Computed values

We ran r2SCAN+rVV10 on Ag<sub>2</sub>AsAuTe<sub>4</sub> in P2/m, monoclinic and found that its resistivity × MFP, worst axis is 60.9 ×10⁻¹⁶ Ω m².
We ran DFT-r2SCAN on Al<sub>2</sub>Au<sub>4</sub>LaMg in R-3m, rhombohedral and found that its resistivity × MFP, worst axis is 20.7 ×10⁻¹⁶ Ω m².